| crystal | symmetry | system | method | remark | result |
|---|---|---|---|---|---|
| Al migration along the fcc Ir Σ11 (113)[1-10] symmetric tilt GB | - | - | RPBE | the same calculation in r2SCAN missed its lab check | migration barrier of the pair of substitutional Al and a vacancy on Ir sites (along [1-10]) 1.21 eV; migration barrier of the pair of substitutional Al and a vacancy on Ir sites (along [33-2]) 2.29 eV |
| MgO | Fm-3m | Na on Mg's site next to a vacancy of O, charge +1, atom: Na with 5 O at 2.17 to 2.21 Å, part of the defect | r2SCAN ΔSCF | such values missed their lab check, which had only other elements | core-level Na 1s binding-energy shift (relative to Na on Mg's site at charge -1) 1.49 eV; initial-state part of the Na 1s shift (relative to Na on Mg's site at charge -1) 1.51 eV; final-state (screening) part of the Na 1s shift (relative to Na on Mg's site at charge -1) -0.02 eV |